## 4H-SiC (P63mc) with V on 2.78% of the C sites (1.3×10²¹ cm⁻³), periodic array of neutral dopants, site beside 4 Si (hexagonal), at the undoped r2SCAN lattice, site symmetry m, no spin-orbit coupling
HSE06 on r²SCAN geometries results
remark: not checked against measurements; another form is close in energy, and other methods may prefer it
mean energy of the lowest minority-spin V d level in the conduction band (above the valence band edge): 3.84 eV
bottom of the lowest minority-spin V d level in the conduction band (above the valence band edge): 3.68 eV
top of the lowest minority-spin V d level in the conduction band (above the valence band edge): 3.88 eV
filling of the lowest minority-spin V d level in the conduction band: 0.0 %
share on V of the lowest minority-spin V d level in the conduction band: 46 %

## HfS2 (P-3m1) with V on 4.17% of the Hf sites (6.2×10²⁰ cm⁻³), bulk layered crystal, periodic array of neutral dopants, at the undoped r2SCAN+rVV10 lattice, no spin-orbit coupling
r²SCAN on r²SCAN+rVV10 geometries results
remark: not checked against measurements
mean energy of the lowest minority-spin V d level in the conduction band (above the valence band edge): 1.83 eV
bottom of the lowest minority-spin V d level in the conduction band (above the valence band edge): 1.58 eV
top of the lowest minority-spin V d level in the conduction band (above the valence band edge): 1.98 eV
filling of the lowest minority-spin V d level in the conduction band: 0.0 %
share on V of the lowest minority-spin V d level in the conduction band: 41 %